Computed values

When K2AgNbS4 (space group Fddd) is calculated with r2SCAN+rVV10, the magnetic moment is 0.0 Bohr magnetons per atom.

We ran r2SCANh on alpha-LiAlO2 and found that its magnetic moment is 0.0 Bohr magnetons per atom.

We ran r2SCAN+rVV10 on MnCo5Ga2 (space group I4/mmm) and found that its magnetic moment is 1.3 Bohr magnetons per atom.

When BaCo(PO4)F (space group P212121) is calculated with r2SCAN+U+rVV10, the magnetic moment is 0.0 Bohr magnetons per atom.

When SrGa4Se7 (space group Pc) is calculated with r2SCAN+rVV10, the magnetic moment is 0.0 Bohr magnetons per atom.

When DyCu2Al (space group P6_3/mmc) is calculated with r²SCAN (remark: 4f moments left out), the magnetic moment is 0.0 Bohr magnetons per atom.

When LaTi4S8 (space group R-3m) is calculated with r²SCAN, the magnetic moment is 0.0 Bohr magnetons per atom.

We ran r²SCAN on Ni5Zn2Sb (space group I4/mmm) and found that its magnetic moment is 0.0 Bohr magnetons per atom.